Calculated properties

[r²SCAN] low-density amorphous structure of InGaZnO₄ at 5.53 grams per cubic centimetre, O atom (bonded to 1 Ga and 2 Zn; 2.69 Å from the defect) at interstitial H (charge +1; as a hydroxyl; nearest metals Zn at 2.5 Å, Ga at 2.7 Å, In at 2.8 Å, Zn at 2.9 Å and Zn at 3.0 Å) (remark: not checked against measurements; a learned potential made the glass; without the cell's charged background, about 0.2 eV higher per unit of positive charge; with the core hole its sign may differ): initial-state O 1s core-level shift (CLS) from the mean O binding energy in the defect-free film = -0.08 eV, O 1s binding energy shift without final-state effects, relative to the same atom in the absence of the defect = 0.13 eV